## monoclinic HgCd2Mg3Te6 (Cm), neutral vacant Te site (Vac_{Te}) (site 3 of 6), vs. pure elements, 36 atoms/cell
PET-OMAD-S+D3(BJ) (machine-learned potential) results
defect formation enthalpy ΔHf: 1.90 eV